DFT results

ordered SnS0.75Se1.25 (space group No. 6) | PBE+D3(BJ) | volume per atom 24.4 Å3/atom
quartz (silicon dioxide) (space group No. 154), (0001) facet, thickness t = 5.5 Å | GGA-PBEsol | IP 8.27 eV [expt.: SiO2 (amorphous): ionisation energy = 9.4 eV]
ordered W0.5Mo0.5SSe (space group No. 8), sheet, 5 ML | r²SCAN | conduction band minimum below the vacuum level 4.16 eV
RuIr2NiAl4 (space group No. 166), (10-10) facet, thickness t = 6.0 Å | SevenNet-0 (machine-learned potential) | surface formation energy 2.20 J/m²
GeSi4C (space group P3m1), (11-20) surface, 3.6 Å film | GGA-PBE | conduction band minimum below the vacuum level 4.41 eV
Bi3Se4 (space group R-3m) | LDA (remark: doubtful) | DOS near EF (about ±0.4 eV) 0.351 states/eV per atom
IrCuAl4 (space group No. 97), nickel-on-iridium substitution (NiIr), substituted fraction x = 1/4 | GGA-PBE (remark: doubtful: it includes the strain energy of another functional's geometry) | ΔE_sub 0.71 eV
beta-Si3N4 (space group P63/m), S substituting for N (site 1 of 2), 1 in 16 | PBEsol+D3(BJ) | total spin moment ms of the cell 1 μ_B | maximum local spin moment 0.128 μ_B
rhombohedral bismuth(III) telluride (space group No. 166), sheet, 2 ML | LDA (VWN) | computed direct gap Eg,dir 0.594 eV [expt.: bulk Bi2Te3 (R-3m): smallest direct gap = 0.18 eV]
ordered PdTe0.5Se1.5 (space group No. 4), sheet, 2 ML | optB88-vdW (remark: doubtful) | IP 4.91 eV
HfSiC2 (space group No. 160), neutral carbon on the silicon site (CSi), periodic cell with 28 atoms | HSE06@PBE | computed max. energy gap near EF 1.774 eV | computed occupied-unoccupied gap 1.774 eV
cobalt metal, (0001) film, roughly 10 Å in thickness, outermost Co sites occupied by Al | GGA-PBEsol | DOS near EF (about ±0.2 eV) 0.884 states/eV per atom | degree of spin polarisation around EF -47.70 % | maximum local spin moment 1.691 μ_B
potassium metal, (111) film, roughly 12 Å in thickness, outermost K sites occupied by Na | LDA | workfunction 2.40 eV
ordered Hf0.5Ti0.5O2 (space group No. 18), vanadium-on-titanium substitution, substituted fraction x = 1/4 | GGA-PBE | cell parameter a 4.728 Å | b-axis length 5.128 Å | c 5.664 Å | average nearest-neighbor distance at the 6-coordinate dopant site 1.978 Å | ΔV/V (per-atom volumes) -0.038 %
LaPd2Zn (space group No. 194), neutral lanthanum monovacancy (VLa), pure-element reservoirs, 32-atom supercell | GGA-PBEsol | formation energy 3.99 eV
ordered Ga1.5Al0.5BP3 (space group No. 8) | GGA-PBE (remark: doubtful) | CBM effective mass 0.37 m0
ordered W0.5Mo0.5S1.5Se0.5 (space group No. 6), sheet, 1 monolayer | GLLB-SC | CBM effective mass 0.45 m0
YbBiSb (space group Amm2), (010) surface, 9.1 Å film | MACE-MPA-0 (machine-learned potential) | surface formation energy 0.60 J/m²
YRh2Si2 (space group No. 139), (100) facet, thickness t = 8.0 Å | LDA | workfunction 4.21 eV
Pt2NiTe3 (space group C2/m) | GGA-PBE | DOS near EF (about ±0.4 eV) 0.499 states/eV per atom
Rb2MnS2 (space group No. 72), bismuth-on-manganese substitution (BiMn), substituted fraction x = 1/6 | r²SCAN (remark: not the ground state) | ΔE_sub 2.97 eV
NbW2S4Se2 (space group No. 8), sheet, 1 monolayer | r2SCAN+rVV10 | DOS near EF (about ±0.2 eV) 0.371 states/eV per atom
ordered Hf0.5Zr0.25Ti0.25O2 (space group No. 25), fluorine-on-oxygen substitution (FO) (site 2 of 6), substituted fraction x = 1/16 | PW91 | ΔE_sub 0.61 eV
NaBa3BiO6 (space group No. 167) | LDA | ΔEf -2.41 eV/atom